1. trigonal lutetium trihydride (P-3c1, trigonal), neutral vacant H site (next to 9 H and 3 Lu), supercell of 24 atoms, under hydrogen-rich conditions: HSE06 (remark: doubtful: it includes the strain energy of another functional's geometry) energy of formation 1.04 eV
2. orthorhombic TiTa2NbCo8 (Pmm2, orthorhombic), neutral Ti antisite on the Co site (site 4 of 4), supercell size: 24 atoms, reference: pure elements: SevenNet-0 (machine-learned potential) energy of formation 0.09 eV
3. rhombohedral Y3Mn3S8 (R-3m, rhombohedral), neutral vacant Y site, supercell size: 28 atoms, reference: pure elements: N12 (remark: not the ground state; doubtful: it includes the strain energy of another functional's geometry) energy of formation 6.95 eV
4. cubic Rh7In (Fm-3m, cubic), neutral vacant Rh site (next to 12 Rh), supercell of 32 atoms, under indium-rich conditions: r²SCAN energy of formation 2.37 eV
5. CaHfO3 (Imma), neutral O vacancy (3-fold site), 30-atom cell, from the pure elements: GGA-PBEsol energy of formation 6.81 eV
6. monoclinic In2Ga2PAs3 (Pm, monoclinic), neutral vacant In site (next to 3 As and 1 P), supercell size: 32 atoms, reference: pure elements: PBEsol+D3(BJ) (remark: doubtful: it includes the strain energy of another functional's geometry) energy of formation 3.36 eV
7. Sn2HgS3 (I4/mmm), neutral S-on-Sn antisite, 30-atom cell, from the pure elements: r²SCAN energy of formation 1.45 eV
8. PbSnSTe (P-1), neutral H interstitial, 32-atom cell, from the pure elements: r²SCAN (remark: doubtful) energy of formation 1.13 eV
9. tetragonal Sc5Ir4Ga (P4/mmm, tetragonal), neutral Sc antisite on the Ir site (site 1 of 2), supercell size: 40 atoms, reference: pure elements: SOGGA11 (remark: doubtful: it includes the strain energy of another functional's geometry) energy of formation 2.96 eV
10. rhombohedral Zr4NbCN4 (R-3m, rhombohedral), neutral vacant Zr site (next to 6 N), supercell size: 30 atoms, reference: pure elements: HSE06 (remark: doubtful: it includes the strain energy of another functional's geometry) energy of formation 2.86 eV
11. hexagonal YPd2Al (P6_3/mmc, hexagonal), neutral Y antisite on the Pd site, supercell size: 32 atoms, reference: pure elements: LDA (remark: doubtful: it includes the strain energy of another functional's geometry) energy of formation 2.20 eV
12. trigonal Pb3SSeTe (P3m1, trigonal), neutral vacant Te site (site 2 of 2), supercell size: 36 atoms, reference: pure elements: GGA-PBEsol (remark: doubtful: this method may have relaxed the cell to another structure than the given one) energy of formation 2.00 eV
13. orthorhombic Ca2CdAs2 (Cmc2_1, orthorhombic), neutral vacant As site (6-fold site), supercell size: 30 atoms, reference: pure elements: GGA-PBEsol (remark: doubtful) energy of formation 2.34 eV
14. L21 NbNi2Sn, neutral Sn antisite on the Nb site, supercell size: 32 atoms, reference: pure elements: OFR2 (remark: doubtful: it includes the strain energy of another functional's geometry) energy of formation 1.08 eV
15. trigonal La4Au2Ag3 (P-3m1, trigonal), neutral vacant Ag site (11-fold site), supercell size: 36 atoms, reference: pure elements: GGA-PBEsol energy of formation 0.75 eV
16. cubic SrIn5 (F-43m, cubic), neutral Sr antisite on the In site (6-fold site), supercell of 24 atoms, under indium-rich conditions: r2SCAN+rVV10 (remark: doubtful) energy of formation 0.97 eV
17. trigonal Pt5S5Se4Te (P3m1, trigonal), neutral Pt antisite on the Se site (site 3 of 4), supercell size: 45 atoms, reference: pure elements: TM (remark: doubtful: it includes the strain energy of another functional's geometry) energy of formation 1.12 eV
18. rhombohedral Sr4N2BrI (R-3m, rhombohedral), neutral native Sr interstitial, supercell size: 32 atoms, reference: pure elements: LDA (remark: doubtful: it includes the strain energy of another functional's geometry) energy of formation 4.06 eV
19. tetragonal Cd4HgTe5 (I-4m2, tetragonal), neutral Hg antisite on the Cd site (site 1 of 2), supercell size: 30 atoms, reference: pure elements: GGA-PBEsol energy of formation 0.49 eV
20. CaCuBN (P4/nmm), neutral Cu vacancy, 32-atom cell, from the pure elements: r2SCAN+D3(BJ) (remark: doubtful) energy of formation 1.00 eV
21. monoclinic SrY2Te4 (P2/m, monoclinic), neutral H interstitial defect, supercell size: 28 atoms, reference: pure elements: LDA (remark: doubtful: it includes the strain energy of another functional's geometry) energy of formation 1.18 eV
22. hexagonal Y2Ni3Cu (P6_3/mmc, hexagonal), neutral vacant Y site, supercell size: 36 atoms, reference: pure elements: vdW-DF2 (remark: doubtful: it includes the strain energy of another functional's geometry) energy of formation -0.76 eV
23. IrAlF6 (R-3), neutral Ir vacancy, 32-atom cell, from the pure elements: r²SCAN energy of formation 4.53 eV
24. LaIr4B4 (P42/n), neutral B vacancy, 36-atom cell, from the pure elements: r2SCAN+SOC (remark: doubtful: it includes the strain energy of another functional's geometry) energy of formation 1.37 eV
25. ScAgTe2 (R3m), neutral Sc vacancy, 28-atom cell, from the pure elements: SevenNet-0 (machine-learned potential) energy of formation 3.83 eV
26. tetragonal Sr3Ir4Sn4 (I-42m, tetragonal), neutral H interstitial defect, supercell size: 33 atoms, reference: pure elements: r2SCAN+SOC (remark: doubtful: it includes the strain energy of another functional's geometry) energy of formation -0.06 eV
27. K5PtAuO2 (P4/mmm), neutral K vacancy (14-fold site), 36-atom cell, from the pure elements: r²SCAN energy of formation 1.21 eV
28. triclinic Au5In6Sb4 (P1, triclinic), neutral vacant Au site (site 4 of 5), supercell size: 30 atoms, reference: pure elements: PET-OMat-S (machine-learned potential) energy of formation 0.80 eV
29. hexagonal MgSc4C2S (P-6m2, hexagonal), neutral vacant Sc site (6-fold site), supercell size: 32 atoms, reference: pure elements: r2SCAN+rVV10 energy of formation 5.42 eV
30. trigonal SrMgCu2Si2 (P-3m1, trigonal), neutral H interstitial defect, supercell size: 24 atoms, reference: pure elements: LDA (remark: doubtful: it includes the strain energy of another functional's geometry) energy of formation -0.51 eV
31. TaPd6Te (P4/mmm), neutral Pd-on-Te antisite, 32-atom cell, from the pure elements: optB88-vdW (remark: doubtful: it includes the strain energy of another functional's geometry) energy of formation -0.50 eV
32. orthorhombic CsPb2Cl5 (Immm, orthorhombic), neutral vacant Cs site, supercell size: 32 atoms, reference: pure elements: PBEsol+D3 (remark: doubtful: it includes the strain energy of another functional's geometry) energy of formation 5.76 eV